Computed values

Crystal & System & Functional & Remark & Result \\
\hline
O on N's site in a stack of monoclinic HfO2(010) between TiN(001) electrodes with 3.7 more O per nm² & at a depth of 4.2 Å into the electrode from interface 1, bonded to 6 Ti, 9.4×10¹³ cm⁻² & LAK & one site in one model; not checked against measurements & formation energy at the electrode's Fermi level (against O2 molecules and N2 molecules) -1.65 eV \\
the gas-phase dissociation BiCl2 → BiCl + Cl & - & r2SCAN-D4//ωB97X-D3(BJ) & not checked against measurements & bond dissociation energy at 0 K 2.81 eV \\
otherwise clean 2×1 surface of fully strained Si₀.₅Ge₀.₅(001) on Si, in-plane strain −2.0% & reaction SiH2* → SiH* + H* (decomposition of an adsorbed fragment; the group's H moves to a surface Ge atom that is bonded to its site) bridging neighbouring atoms of two dimers in one row (Si and Si), surface supercell of 2.36 nm² & HSE06-D3(BJ)//r2SCAN+rVV10 & not checked against measurements; one random arrangement of the alloy; the reference surface relaxed to a lower form & reaction energy 0.56 eV; reaction energy (to the product, at the best site found) -0.05 eV \\
pair of neutral V and Rb atoms in vacuum & lowest electronic state found, relative to the separated-atom limit & scalar-relativistic CCSD(T) & not checked against measurements & interaction energy (0.8 Å apart) 315.9 eV; interaction energy (0.9 Å apart) 198.1 eV; interaction energy (1 Å apart) 128.0 eV; interaction energy (1.1 Å apart) 84.14 eV; interaction energy (1.2 Å apart) 55.74 eV; interaction energy (1.3 Å apart) 37.46 eV \\